Simulation summary

1. cupric oxide (space group P42/mmc, no. 131), hydrogen dopant on an oxygen site, substituted fraction x = 1/16: SevenNet-l3i5 (machine-learned potential) substitutional energy 2.02 eV
2. HfZr3C2N2 (space group Cmmm): GGA-PBE volume per atom 12.5 Å³ per atom
3. CsCNO(100) surface (space group Pnma, no. 62), film thickness 11.7 Å: GGA-PBEsol EA 1.43 eV
4. open-framework silicon (Si24), neutral silicon interstitial, 36-site supercell: SCAN (remark: doubtful) net spin magnetisation per cell 0.220 μ_B, largest atomic spin magnetic moment 0.040 μ_B